Calculated properties

With r2SCAN, we obtain for an ordered alloy with Mg on 1 of 8 Al sites in AlN (P63mc) (wurtzite structure, neutral Al7MgN8 cell of symmetry P3m1) (remark: good to about 1 Å³) a volume change per Mg atom relative to the pure host of 5.1 Å³.